crystal  symmetry  functional  theoretical band gap [eV]
HgMo2Te4  R-3m  HSE06+D3  1.03